At the r2SCAN level, a Zn atom (neighbours O at 1.97, 2.03, 2.05 and 2.10 Å; H at 1.76 Å; nearest metal Ga at 3.12 Å; 1.76 Å from the defect) at interstitial H (charge 0; as H on metal; nearest metals Zn at 1.7 Å, Zn at 1.8 Å, In at 3.0 Å, Zn at 3.1 Å and Ga at 3.5 Å) in low-density amorphous structure of InGaZnO4 at 5.24 grams per cubic centimetre (remark: a learned potential made the glass; the structure isn't a minimum in HSE06; this form is never the stable one in HSE06) shows a s-like net spin within the atom's PAW radius of -0.013 electrons, a p spin population ρ_p inside the atom's PAW sphere of -0.005 electrons and a l = 2 spin population in the atom's PAW augmentation sphere of 0.080 electrons.
At the HSE06 on r²SCAN geometries level, an O atom (neighbours Zn at 2.03 Å (which has 4 O), In at 2.08 Å (4 O), In at 2.25 Å (4 O), In at 2.31 Å (6 O); 2.71 Å from the defect) at an O vacancy (charge +1; the missing O was bonded to 2 In, 1 Ga and 1 Zn; nearest metals In at 1.9 Å, Zn at 2.2 Å, Ga at 2.3 Å, In at 2.8 Å and Zn at 3.7 Å) in amorphous In-Ga-Zn-O (In:Ga:Zn = 2:1:3) (remark: a learned potential made the glass; this form is never the stable one in HSE06) shows a s-like net spin within the atom's PAW radius of 0.008 electrons and a p spin population ρ_p inside the atom's PAW sphere of 0.059 electrons.
According to r2SCAN, an O atom (neighbours Ga at 1.82 Å (which has 4 O), Zn at 1.99 Å (4 O), In at 2.16 Å (4 O); 3.06 Å from the defect) at an O vacancy (charge +1; the missing O was bonded to 1 In and 2 Ga; nearest metals Ga at 1.7 Å, In at 1.8 Å, Ga at 2.8 Å, Zn at 3.3 Å and Ga at 3.4 Å) in amorphous In-Ga-Zn-O (In:Ga:Zn = 1:2:1) (remark: a learned potential made the glass; this form is never the stable one in HSE06) has a s-like net spin within the atom's PAW radius of 0.005 electrons and a p spin population ρ_p inside the atom's PAW sphere of 0.075 electrons.
According to r2SCAN, a Ga atom (neighbours O at 1.80, 1.82 and 1.86 Å; nearest metal Zn at 3.03 Å; 1.72 Å from the defect) with the most spin in its sphere at an O vacancy (charge +1; the missing O was bonded to 1 In, 1 Ga and 2 Zn; nearest metals Ga at 1.7 Å, Zn at 1.8 Å, Zn at 2.0 Å, In at 2.6 Å and Zn at 3.3 Å) in amorphous In-Ga-Zn-O (In:Ga:Zn = 5:1:6) (remark: a learned potential made the glass; this form is never the stable one in HSE06) has a s-like net spin within the atom's PAW radius of 0.031 electrons, a p spin population ρ_p inside the atom's PAW sphere of 0.063 electrons and a l = 2 spin population in the atom's PAW augmentation sphere of 0.013 electrons.
According to LAK on r²SCAN geometries, an O atom (neighbours Ga at 1.85 Å (which has 4 O), Ga at 1.89 Å (5 O), Ga at 1.91 Å (3 O); 3.06 Å from the defect) at an O vacancy (charge +1; the missing O was bonded to 3 Ga; nearest metals Ga at 1.8 Å, Ga at 2.1 Å, Ga at 3.0 Å, Ga at 3.2 Å and Ga at 3.3 Å) in amorphous form of Ga2O3 (remark: a learned potential made the glass; this form is never the stable one in HSE06) has a s-like net spin within the atom's PAW radius of 0.007 electrons and a p spin population ρ_p inside the atom's PAW sphere of 0.071 electrons.
According to r2SCAN, a Ga atom (neighbours O at 1.82, 1.88, 1.90, 1.91 and 2.34 Å; nearest metal Ga at 2.77 Å; 4.6 Å from the defect) at an O vacancy (charge +1; the missing O was bonded to 3 Ga; nearest metals Ga at 1.8 Å, Ga at 1.8 Å, Ga at 2.1 Å, Ga at 3.6 Å and Ga at 3.7 Å) in indium gallium oxide (amorphous, 1 In per 5 Ga) (remark: a learned potential made the glass; this form is never the stable one in HSE06) has a s-like net spin within the atom's PAW radius of 0.006 electrons, a p spin population ρ_p inside the atom's PAW sphere of 0.003 electrons and a l = 2 spin population in the atom's PAW augmentation sphere of 0.001 electrons.
At the HSE06 on r²SCAN geometries level, a Zn atom (neighbours O at 1.90, 1.94, 2.02 and 2.15 Å; nearest metal Ga at 3.05 Å; 6.2 Å from the defect) at an O vacancy holding one H (charge 0; as H on metal; the missing O was bonded to 1 Ga and 3 Zn; nearest metals Zn at 1.7 Å, Zn at 2.0 Å, Ga at 2.2 Å, Zn at 2.3 Å and Ga at 3.3 Å) in amorphous Ga-Zn oxide (Ga:Zn = 1:1) (remark: a learned potential made the glass; this form is never the stable one in HSE06) shows a s-like net spin within the atom's PAW radius of 0.004 electrons, a p spin population ρ_p inside the atom's PAW sphere of 0.003 electrons and a l = 2 spin population in the atom's PAW augmentation sphere of 0.001 electrons.
According to HSE06 on r²SCAN geometries, an O atom (neighbours Zn at 1.99 Å (which has 4 O), Ga at 2.00 Å (4 O), Zn at 2.09 Å (4 O), In at 2.17 Å (4 O); 2.26 Å from the defect) at an O vacancy (charge +1; the missing O was bonded to 2 In and 1 Ga; nearest metals Ga at 1.8 Å, In at 2.2 Å, In at 2.2 Å, Ga at 3.3 Å and Ga at 3.5 Å) in amorphous In-Ga-Zn oxide (In:Ga:Zn = 1:1:2) (remark: a learned potential made the glass; it may ionize in a larger cell; this form is never the stable one in HSE06) has a s-like net spin within the atom's PAW radius of 0.011 electrons and a p spin population ρ_p inside the atom's PAW sphere of 0.046 electrons.
According to LAK on r²SCAN geometries, a Ga atom (neighbours O at 1.87, 1.88 and 1.89 Å; nearest metal Zn at 2.90 Å; 1.75 Å from the defect) with the most spin in its sphere at an O vacancy (charge +1; the missing O was bonded to 2 Ga and 2 Zn; nearest metals Zn at 1.6 Å, Ga at 1.8 Å, Ga at 2.3 Å, Zn at 2.4 Å and Ga at 3.4 Å) in amorphous In-Ga-Zn-O (In:Ga:Zn = 1:3:2) (remark: a learned potential made the glass; this form is never the stable one in HSE06) has a s-like net spin within the atom's PAW radius of 0.119 electrons, a p spin population ρ_p inside the atom's PAW sphere of 0.103 electrons and a l = 2 spin population in the atom's PAW augmentation sphere of 0.005 electrons.
At the LAK on r²SCAN geometries level, an O atom (neighbours Ga at 2.10 Å (which has 5 O), In at 2.16 Å (6 O), In at 2.17 Å (6 O), In at 2.28 Å (4 O); 3.08 Å from the defect) at an O vacancy (charge +1; the missing O was bonded to 4 In; nearest metals In at 2.1 Å, In at 2.2 Å, In at 2.6 Å, In at 2.6 Å and In at 3.7 Å) in amorphous In-Ga-Zn-O (In:Ga:Zn = 3:1:1) (remark: a learned potential made the glass; it may ionize in a larger cell; this form is never the stable one in HSE06) shows a s-like net spin within the atom's PAW radius of 0.007 electrons and a p spin population ρ_p inside the atom's PAW sphere of 0.044 electrons.
According to HSE06 on r²SCAN geometries, an In atom (neighbours O at 2.10, 2.11, 2.18, 2.21 and 2.32 Å; nearest metal In at 3.09 Å; 2.02 Å from the defect) at an O vacancy (charge +1; the missing O was bonded to 2 In and 1 Ga; nearest metals Ga at 1.7 Å, In at 2.0 Å, In at 2.1 Å, In at 3.1 Å and Ga at 3.2 Å) in amorphous In-Ga-Zn oxide (In:Ga:Zn = 4:2:3) (remark: a learned potential made the glass; this form is never the stable one in HSE06) has a s-like net spin within the atom's PAW radius of 0.024 electrons, a p spin population ρ_p inside the atom's PAW sphere of 0.026 electrons and a l = 2 spin population in the atom's PAW augmentation sphere of 0.010 electrons.
According to r2SCAN, a Zn atom (neighbours O at 1.95, 1.97, 2.03 and 2.12 Å; H at 2.11 Å; nearest metal Zn at 2.91 Å; 2.11 Å from the defect) at interstitial H (charge 0; as H on metal; nearest metals Zn at 1.8 Å, Zn at 1.8 Å, Zn at 2.1 Å, Zn at 2.4 Å and Ga at 3.0 Å) in amorphous In-Ga-Zn-O (In:Ga:Zn = 1:3:6) (remark: a learned potential made the glass; the structure isn't a minimum in HSE06; this form is never the stable one in HSE06) has a s-like net spin within the atom's PAW radius of -0.002 electrons, a p spin population ρ_p inside the atom's PAW sphere of -0.001 electrons and a l = 2 spin population in the atom's PAW augmentation sphere of 0.012 electrons.
At the LAK on r²SCAN geometries level, an In atom (neighbours O at 2.13, 2.16, 2.16, 2.20, 2.24 and 2.25 Å; nearest metal Ga at 2.90 Å; 2.87 Å from the defect) at interstitial H (charge 0; as H on metal; nearest metals Zn at 1.7 Å, In at 2.7 Å, In at 2.9 Å, Zn at 2.9 Å and In at 3.5 Å) in amorphous In-Ga-Zn oxide (In:Ga:Zn = 5:1:3) (remark: a learned potential made the glass; the structure isn't a minimum in HSE06; this form is never the stable one in HSE06) shows a s-like net spin within the atom's PAW radius of -0.002 electrons, a p spin population ρ_p inside the atom's PAW sphere of -0.003 electrons and a l = 2 spin population in the atom's PAW augmentation sphere of -0.001 electrons.
At the HSE06 on r²SCAN geometries level, an O atom (neighbours Ga at 1.83 Å (which has 5 O), Ga at 1.90 Å (5 O), In at 2.11 Å (4 O); 3.2 Å from the defect) at an O vacancy (charge +1; the missing O was bonded to 1 In and 3 Ga; nearest metals Ga at 2.1 Å, In at 2.1 Å, Ga at 2.2 Å, Ga at 2.4 Å and Ga at 3.2 Å) in indium gallium oxide (amorphous, 1 In per 2 Ga) (remark: a learned potential made the glass; it may ionize in a larger cell; this form is never the stable one in HSE06) shows a s-like net spin within the atom's PAW radius of 0.010 electrons and a p spin population ρ_p inside the atom's PAW sphere of 0.056 electrons.
At the HSE06 on r²SCAN geometries level, an O atom (neighbours Zn at 1.93 Å (which has 4 O), In at 2.08 Å (5 O), In at 2.30 Å (6 O); 2.66 Å from the defect) at an O vacancy (charge +1; the missing O was bonded to 3 In; nearest metals In at 2.0 Å, In at 2.0 Å, In at 2.3 Å, Zn at 3.4 Å and Zn at 3.5 Å) in indium zinc oxide (amorphous, 5 In per 1 Zn) (remark: a learned potential made the glass; it may ionize in a larger cell; this form is never the stable one in HSE06) shows a s-like net spin within the atom's PAW radius of 0.006 electrons and a p spin population ρ_p inside the atom's PAW sphere of 0.052 electrons.
At the LAK on r²SCAN geometries level, a Zn atom (neighbours O at 1.93, 2.01, 2.14 and 2.18 Å; nearest metal Zn at 2.96 Å; 2.03 Å from the defect) at an O vacancy (charge +1; the missing O was bonded to 4 Zn; nearest metals Zn at 2.0 Å, Zn at 2.0 Å, Zn at 2.1 Å, Zn at 2.2 Å and Zn at 2.8 Å) in gallium zinc oxide (amorphous, 1 Ga per 5 Zn) (remark: a learned potential made the glass; it may ionize in a larger cell; this form is never the stable one in HSE06) shows a s-like net spin within the atom's PAW radius of 0.003 electrons, a p spin population ρ_p inside the atom's PAW sphere of 0.003 electrons and a l = 2 spin population in the atom's PAW augmentation sphere of 0.008 electrons.
According to r2SCAN, a Zn atom (neighbours O at 1.91, 1.95 and 2.00 Å; nearest metal Zn at 2.77 Å; 1.84 Å from the defect) at an O vacancy (charge +1; the missing O was bonded to 4 Zn; nearest metals Zn at 1.8 Å, Zn at 2.0 Å, Zn at 2.1 Å, Ga at 2.9 Å and Zn at 3.0 Å) in gallium zinc oxide (amorphous, 1 Ga per 2 Zn) (remark: a learned potential made the glass; this form is never the stable one in HSE06) has a s-like net spin within the atom's PAW radius of 0.030 electrons, a p spin population ρ_p inside the atom's PAW sphere of 0.040 electrons and a l = 2 spin population in the atom's PAW augmentation sphere of 0.011 electrons.
At the HSE06 on r²SCAN geometries level, an O atom (neighbours Ga at 1.80 Å (which has 4 O), In at 2.12 Å (6 O), In at 2.16 Å (5 O); 5.28 Å from the defect) at an O vacancy holding one H (charge 0; as H on metal; the missing O was bonded to 2 In and 2 Ga; nearest metals Ga at 2.0 Å, In at 2.3 Å, Ga at 2.4 Å, In at 2.4 Å and Ga at 3.4 Å) in indium gallium oxide (amorphous, 3 In per 1 Ga) (remark: a learned potential made the glass; it may ionize in a larger cell; this form is never the stable one in HSE06) shows a s-like net spin within the atom's PAW radius of 0.007 electrons and a p spin population ρ_p inside the atom's PAW sphere of 0.050 electrons.
At the r2SCAN level, an In atom (neighbours O at 2.11, 2.12, 2.16, 2.19, 2.19 and 2.32 Å; nearest metal Zn at 2.97 Å; 3.42 Å from the defect) at interstitial H (charge 0; as H on metal; nearest metals Zn at 1.7 Å, In at 2.1 Å, Zn at 3.0 Å, Zn at 3.3 Å and In at 3.4 Å) in indium zinc oxide (amorphous, 2 In per 1 Zn) (remark: a learned potential made the glass; the structure isn't a minimum in HSE06; this form is never the stable one in HSE06) shows a s-like net spin within the atom's PAW radius of -0.001 electrons, a p spin population ρ_p inside the atom's PAW sphere of -0.001 electrons and a l = 2 spin population in the atom's PAW augmentation sphere of 0.000 electrons.
At the r2SCAN level, a Zn atom (neighbours O at 1.98, 2.01, 2.06 and 2.11 Å; nearest metal In at 2.97 Å; 2.02 Å from the defect) at an O vacancy (charge +1; the missing O was bonded to 2 Ga and 1 Zn; nearest metals Ga at 1.7 Å, Zn at 2.0 Å, Ga at 2.3 Å, Zn at 3.0 Å and In at 3.1 Å) in amorphous In-Ga-Zn-O (In:Ga:Zn = 2:1:2) (remark: a learned potential made the glass; it may ionize in a larger cell; this form is never the stable one in HSE06) shows a s-like net spin within the atom's PAW radius of 0.005 electrons, a p spin population ρ_p inside the atom's PAW sphere of 0.009 electrons and a l = 2 spin population in the atom's PAW augmentation sphere of 0.011 electrons.
According to HSE06 on r²SCAN geometries, a Zn atom (neighbours O at 1.92, 1.93 and 2.03 Å; H at 1.61 Å; nearest metal Zn at 2.64 Å; 1.61 Å from the defect) at an O vacancy holding two H (charge +1; as two H on metals; the missing O was bonded to 2 In and 2 Zn; nearest metals Zn at 1.8 Å, Zn at 2.4 Å, In at 2.5 Å, In at 2.6 Å and Zn at 2.7 Å) in indium zinc oxide (amorphous, 1 In per 3 Zn) (remark: a learned potential made the glass; the structure isn't a minimum in HSE06; this form is never the stable one in HSE06) has a s-like net spin within the atom's PAW radius of 0.006 electrons, a p spin population ρ_p inside the atom's PAW sphere of 0.012 electrons and a l = 2 spin population in the atom's PAW augmentation sphere of 0.008 electrons.
At the LAK on r²SCAN geometries level, an O atom (neighbours Ga at 1.86 Å (which has 3 O), Ga at 1.87 Å (4 O), Zn at 2.05 Å (4 O); 2.74 Å from the defect) at an O vacancy (charge +1; the missing O was bonded to 3 Ga; nearest metals Ga at 1.5 Å, Ga at 1.9 Å, Ga at 2.2 Å, Ga at 3.2 Å and Ga at 3.6 Å) in gallium zinc oxide (amorphous, 5 Ga per 1 Zn) (remark: a learned potential made the glass; this form is never the stable one in HSE06) shows a s-like net spin within the atom's PAW radius of 0.008 electrons and a p spin population ρ_p inside the atom's PAW sphere of 0.084 electrons.
At the r2SCAN level, an O atom (neighbours Ga at 1.83 Å (which has 3 O), In at 2.15 Å (5 O), In at 2.20 Å (6 O); 2.89 Å from the defect) at an O vacancy (charge +1; the missing O was bonded to 3 Ga; nearest metals Ga at 1.9 Å, Ga at 2.2 Å, Ga at 2.2 Å, Ga at 3.3 Å and In at 3.3 Å) in amorphous In-Ga oxide (In:Ga = 1:1) (remark: a learned potential made the glass; it may ionize in a larger cell; this form is never the stable one in HSE06) shows a s-like net spin within the atom's PAW radius of 0.006 electrons and a p spin population ρ_p inside the atom's PAW sphere of 0.037 electrons.
At the LAK on r²SCAN geometries level, a Ga atom (neighbours O at 1.81, 1.88, 1.93 and 1.95 Å; H at 2.13 Å; nearest metal Ga at 2.86 Å; 2.13 Å from the defect) at interstitial H (charge 0; as H on metal; nearest metals Zn at 1.7 Å, Ga at 2.1 Å, Ga at 2.6 Å, Ga at 2.7 Å and Ga at 3.1 Å) in amorphous In-Ga-Zn-O (In:Ga:Zn = 1:4:1) (remark: a learned potential made the glass; this form is never the stable one in HSE06) shows a s-like net spin within the atom's PAW radius of -0.005 electrons, a p spin population ρ_p inside the atom's PAW sphere of -0.004 electrons and a l = 2 spin population in the atom's PAW augmentation sphere of 0.006 electrons.